Crystal  System  Method  Remark  ΔE_rxn (species adsorbed separately) [eV]
surface reaction SiH3OC(CH3)(CHC(CH3)(O))_ads → acac_ads + SiH3_ads on Pt(111)  acac: acetylacetonate  RPBE//rev-vdW-DF2  not checked against measurements; a lower, chelated state may have been missed  -0.42
*PF2 → *PF + *F on the Co/Si-terminated CoSi2(110) facet  -  optB88-vdW//rev-vdW-DF2  not checked against measurements  -0.57
reaction Cu(Cp)* → Cu(cyclo[CCHCHCHCH])* + H* on Al/Cu-terminated θ-CuAl2(101)  -  r2SCAN+rVV10//rev-vdW-DF2  this method puts whole depositions too far uphill  0.53
dissociation of adsorbed SiH2Cl2 into adsorbed SiH2Cl and Cl on the Si-terminated C54-TiSi2(111) surface precovered with 4.4 CH3CH(CH3)O/nm²  cell cross-section 1.36 nm^2  RPBE//rev-vdW-DF2  not checked against measurements; the surface itself rearranges; the layer rearranges into a lower form than its reference; an adsorbed state may be short-lived; the layer rearranges into a higher form than its reference, and a lower one may exist; the layer has a lower arrangement that the search missed; the search may have missed a lower arrangement of the layer  1.97